[r2SCAN] low-density a-InGaZnO4 (ρ = 5.24 g/cm³), In atom (neighbours O at 1.99, 2.05, 2.10 and 2.14 Å; nearest metal In at 3.16 Å; 4.4 Å from the defect) at an O vacancy (charge +1; the missing O was bonded to 2 In and 2 Zn; nearest metals In at 2.2 Å, Zn at 2.4 Å, In at 2.5 Å, Zn at 2.6 Å and Ga at 3.7 Å) (remark: a learned potential made the glass; this form is never the stable one in HSE06): net s spin on the atom (in its PAW sphere) = 0.003 electrons, net p spin on the atom (in its PAW sphere) = 0.002 electrons, net d spin on the atom (in its PAW sphere) = 0.001 electrons